Formula, Symmetry, Functional, Reflectivity for light of wavelength 450 nm [%], Reflectivity for light of wavelength 550 nm [%], Reflectivity for light of wavelength 633 nm [%], Reflectivity for light of wavelength 650 nm [%]
BaMg3Au intermetallic, No. 11, DFT-r2SCAN, 67, 69, 71, 71
WPt6Cu intermetallic, No. 123, DFT-r2SCAN, 71, 71, 69, 68
Li6LaPd2, P4/mmm, DFT-r2SCAN, 51, 56, 66, 68
Ge2MoPt2Si, No. 26, DFT-r2SCAN, 47, 47, 48, 48